Calculated properties

formula & symmetry & case & method & remark & result \\
\hline
otherwise H-covered 4H-SiC(000-1) & - & reaction H(g) + CH3* → CH4(g) (abstraction by a radical) at a surface C atom, a neighbouring C bears H, 0.98 nm² cell & r²SCAN+rVV10 & charges from the smooth valence density & net Bader charge of the reacting H at the TS -0.06 e \\
gas-phase dissociative ionization e⁻ + GeCl2(NEtMe) → GeCl2 + NEtMe⁺ (rearranged) + 2 e⁻ & - & - & B2GP-PLYP-D3(BJ)//ωB97X-D3(BJ) & not checked against measurements & minimum energy thermochemically required for the reaction at 0 K 6.47 eV \\
random zinc-blende Ga0.25Al0.75As alloy & - & - & r²SCAN & - & mean QTAIM (Bader) charge of Ga 0.78 e; mean QTAIM (Bader) charge of Al 2.11 e; mean QTAIM (Bader) charge of As -1.78 e \\
SiCl4 adsorbed on fluorinated MgO(111), with 13.1 bridging F per nm² & - & coverage 1.09 per nm², intact & ωB97M-V//r²SCAN+rVV10 & not checked against measurements & ΔE$_{ads}$ (negative means binding) -0.36 eV \\
rutile tin(IV) oxide & P4$_2$/mnm & V_Sn, BTE-RTA, T = 300 K, q = -4, n$_{def}$ = 1e20 cm⁻³, carrier-phonon scattering not included & HSE06 (partly with r²SCAN force constants) + T-matrix and Boltzmann transport & the same calculation in r2SCAN missed its lab check on dopants that give free carriers; the defect's scattering is probably a little low; the change in the bonds probably reaches beyond the atoms calculated; a lower structure may have been missed; this charge state may not be the stable one & phonon frequency at 50% cumulative lattice thermal conductivity 2.2 THz; phonon mean free path at 50% cumulative thermal conductivity 60 nm \\
zinc blende cadmium monosulfide & F$\bar{4}$3m & point defect O$_\text{S}$, optimal growth conditions for doping, O at -1.89 eV and S at -0.99 eV on a chemical-potential scale where the pure elements are 0 & r²SCAN with HSE06 band edges & not checked against measurements & formation energy at the VBM for charge state +2 1.10 eV; formation energy at the VBM for charge state 0 0.59 eV; formation energy for E$_F$ in the middle of the band gap 0.59 eV \\
gas-phase reaction BF3(NH3) → BF3 + NH3 & - & - & a collision-limit estimate on ωB97M(2)//PBE0-D3(BJ) & not checked against measurements & log10(k∞,max/s⁻¹) at 200 °C 8.4; log10(k∞,max/s⁻¹) at 300 °C 9.9; log10(k∞,max/s⁻¹) at 400 °C 11.0 \\
diamond cubic elemental silicon & Fd$\bar{3}$m & Vac$_\text{Si}$-Zn$_\text{Si}$ pair, charge -2, spin 1, about C3v symmetry, nucleus: Si with 3 Si at 2.33 to 2.36 Å and 1 Zn at 2.38 Å, 4.33 Å from the atom with the most spin, mean of 3 alike & HSE06 & the isotropic part lacks core polarization & weakest principal silicon-29 hyperfine coupling -8.98 MHz; ²⁹Si hyperfine parameter A$_2$ (principal values ordered by magnitude) -9.00 MHz; ²⁹Si A-tensor eigenvalue of greatest magnitude -14.9 MHz \\
monoclinic (P21/c) ZrO2 with Ge on 12.5% of the cation sites & - & stress-free, one quasi-random Zr28Ge4O64 cell & r²SCAN+rVV10 & the monoclinic phase is strongly distorted & average transverse effective charge Z*$_T$ of Ge 4.17 e; average transverse effective charge Z*$_T$ of Zr 5.28 e; average transverse effective charge Z*$_T$ of O -2.57 e \\
gas-phase dissociative ionization e⁻ + GeCl2(NCMe) → GeCl(NCMe)⁺ + Cl + 2 e⁻ & - & NCMe: acetonitrile & r²SCAN-D4//ωB97X-D3(BJ) & not checked against measurements & minimum energy thermochemically required for the reaction at 0 K 10.11 eV \\
O vacancy holding two H in amorphous In-Zn oxide (In:Zn = 1:5) & - & site-averaged & DD-PBE0 & a learned potential made the glass; not checked against measurements; in r2SCAN it would probably ionise first at some sites; a larger cell would probably lower r2SCAN's barrier at most sites & smallest single-jump barrier from two H on metal atoms to molecular H$_2$ in the 0 charge state 1.42 eV \\
CH(SiCl$_2$)CHCHCHCH ring adsorbed on the silicon-terminated (210) face of HfSi (axes ordered b < c < a) & - & - & rev-vdW-DF2 & - & smallest bond length between Cl of the adsorbate and Hf of the surface 2.69 Å; smallest bond length between Si of the adsorbate and Hf of the surface 2.57 Å; smallest bond length between C of the adsorbate and Hf of the surface 2.72 Å; Cl–Si bond length in the adsorbate 2.31 Å; Si–C bond length in the adsorbate 1.98 Å; longest C–C bond in the adsorbed species 1.48 Å \\
reaction Co(acac)2(g) + 2 Al(CH3)2Cl(g) → CoAl(s) + 1/2 AlCl3(g) + 1/2 AlCl(g) + 7/2 C2H4(g) + 4 CO(g) + 3 CH4(g) & - & acac: acetylacetonate & ωB97M-V with measured sublimation enthalpies and rev-vdW-DF2's formation energy of the solid & this method missed its lab check & ΔH$_{rxn}$(298 K) 3.79 eV \\
a-SiO$_2$ (4.1 OH/nm²) & - & isopropoxodimethylaluminium adsorbed on a full inhibitor layer of acetic acid (bound by AcOH + OH* → C2H3O2* + H2O; 3.4 per nm²), 1.45 nm² surface unit cell & ωB97M-V//r²SCAN+rVV10 & not checked against measurements; one patch of a glass that a learned potential made; the slab has a lower form & molecular ΔE$_{ads}$ (negative for binding) -1.46 eV \\
Ru$_2$Si & Pnma & - & rev-vdW-DF2 & - & enthalpy of formation at 298 K (harmonic approximation) -0.355 eV/atom \\
rutile (titanium(IV) oxide) & - & point defect Ag$_\text{Ti}$, total magnetic moment 0 μB for q = -1 and 1 μB for q = -2, metastable configuration at q = -2 & r²SCAN & the spin is unsure; a lower electronic state was found; depends on the cell's size; the host also self-traps holes; such energies were too low in their lab check & optical ionization energy (vertical) for hole detrapping from charge -1 1.55 eV \\
amorphous Si3N4 with 4.3 NH2 and 4.3 NH per nm² & - & etch step (*N)3Si(NH2) + H2O(g) → (*N)3Si(OH) + NH3(g) (H2O replacing NH2), at the Si that starts bonded to N at 1.73, N at 1.73, N at 1.79 and N at 1.79 Å, whose 1.73 Å bond breaks, 1.16 nm² cell & HSE06-D3(BJ)//r²SCAN+rVV10 & not checked against measurements; one patch of a glass that a learned potential made; one site of one small amorphous model; the surface is metastable, as it has a lower form & E$_{ads}$ = E(surface + reactant) − E(surface) − E(reactant) -0.77 eV \\
BuSH adsorbed on Ru(0001), with a full layer of H in fcc hollows & - & adsorbed without dissociation, 0.99/nm² & r²SCAN+rVV10 & - & distortion energy of the surface on adsorption 0.03 eV; adsorbate deformation energy 0.03 eV; interaction energy between the distorted adsorbate and distorted surface -0.70 eV; change in nonlocal dispersion energy on adsorption -0.48 eV \\
a single Hf adatom on Mo(110) & - & - & transition-state theory on RPBE with r²SCAN+rVV10's prefactor & the same calculation in r2SCAN+rVV10 missed its lab check on barriers & surface-diffusion hop rate per path, lowest-barrier direction, 25 °C 2.7e+06 s⁻¹; surface-diffusion hop rate per path, lowest-barrier direction, 100 °C 3.7e+07 s⁻¹; surface-diffusion hop rate per path, lowest-barrier direction, 250 °C 7.3e+08 s⁻¹; surface-diffusion hop rate per path, lowest-barrier direction, 400 °C 3.8e+09 s⁻¹ \\
wurtzite Ga$_{0.75}$Sc$_{0.25}$N containing 8.33 at.% lutetium relative to total cations & - & zero external stress, random alloy modelled by one Ga$_{32}$Sc$_{12}$Lu$_4$N$_{48}$ SQS, no domain walls & LDA & not checked against measurements & piezoelectric coefficient e$_{33}$ 2.00 C/m²; piezoelectric coefficient e$_{31}$ -0.59 C/m²; piezoelectric coefficient e$_{15}$ -0.28 C/m²; clamped-film piezoelectric coefficient e$_{31}$,f -1.72 C/m² \\
gallium mononitride (GaN) & P6$_3$mc & wurtzite, uniaxial tension along [10$\bar{1}$1], all other stress components relaxed & PBEsol & - & true stress at 15% elongation 32.7 GPa; true stress at 17.5% elongation 35.2 GPa; true stress at 18.8% elongation 35.3 GPa; true stress at 19.4% elongation 35.0 GPa; true stress at 19.7% elongation 32.3 GPa \\
the reaction CHCHC* → CCHC* + H* on Co(0001) & - & - & harmonic transition-state theory on optB88-vdW//rev-vdW-DF2 & the same calculation in rev-vdW-DF2 missed its lab check on barriers & lg(k$_{fwd}$/s⁻¹) at 200 °C 7.0; lg(k$_{fwd}$/s⁻¹) at 300 °C 8.1; lg(k$_{fwd}$/s⁻¹) at 400 °C 8.9; log10 of the backward rate constant in site⁻¹ s⁻¹ at 300 °C and unit coverages 8.7 \\
gaseous Mo(O)MeCl & - & name: chloro(methyl)oxomolybdenum & binary-encounter-Bethe (BEB) theory on Hartree-Fock orbitals with an ωB97M-V threshold & not checked against measurements; Hartree-Fock's electronic state may differ from DFT's & maximum total electron ionization cross section σ$_{max}$ 11.3 Å²; peak position of the electron-impact ionization cross section 78 eV \\
gas-phase ion-pair dissociation e⁻ + MoCl$_2$Br$_3$ → MoClBr$_3$⁺ + Cl⁻ + e⁻ & - & - & CCSD(T)//ωB97X-D3(BJ) & not checked against measurements; some of this molecule's thresholds have a large triples correction & minimum energy thermochemically required for the reaction at 0 K 6.80 eV \\